First-principles data

With a fit to the RPA's screening (on r²SCAN's bands), we obtain for indium monotelluride in R3m a screening parameter of 1.14 Å⁻¹.
Calculations on LiCaSb in Pnma with a fit to the RPA's screening (on r²SCAN's bands) yield a screening parameter of 1.15 Å⁻¹.
Calculations on calcium lanthanum sulfide in I-42d with a fit to the RPA's screening (on r²SCAN's bands) yield a screening parameter of 1.32 Å⁻¹.
With a fit to the RPA's screening (on r²SCAN's bands), we obtain for Ag2 Ge1 Te4 Zn1 in I-4 a screening parameter of 1.15 Å⁻¹.
Calculations on Ba3 Ga4 O9 in P-1 with a fit to the RPA's screening (on r²SCAN's bands) yield a screening parameter of 1.32 Å⁻¹.
Calculations on As7 Bi1 Ga8 in F-43m with a fit to the RPA's screening (on r²SCAN's bands) yield a screening parameter of 1.19 Å⁻¹.
Calculations on HgCd4Te5 in R3m with a fit to the RPA's screening (on r²SCAN's bands) yield a screening parameter of 1.11 Å⁻¹.
With a fit to the RPA's screening (on r²SCAN's bands), we obtain for monoclinic Cu2GeS3 in Cc a screening parameter of 1.28 Å⁻¹.
Calculations on Al1 As1 S1 Zn1 in Pmm2 with a fit to the RPA's screening (on r²SCAN's bands) yield a screening parameter of 1.22 Å⁻¹.
Calculations on orthorhombic YF3 in Pnma with a fit to the RPA's screening (on r²SCAN's bands) yield a screening parameter of 1.49 Å⁻¹.
With a fit to the RPA's screening (on r²SCAN's bands), we obtain for B4 La2 O9 in P-1 a screening parameter of 1.48 Å⁻¹.
With a fit to the RPA's screening (on r²SCAN's bands), we obtain for low-pressure magnesium boron nitride a screening parameter of 1.28 Å⁻¹.